{"formula": "rutile titania", "sg": "#136", "case": "F_O-F_O pair, charge +1, spin 1/2, about C1 symmetry, nucleus: Ti with 6 O at 2.01 to 2.04 Å, with the most spin", "xc": "r²SCAN on HSE06 geometries", "remark": "not checked against measurements; this charge is never the stable one", "CQ(⁴⁷Ti) [MHz]": 18.8}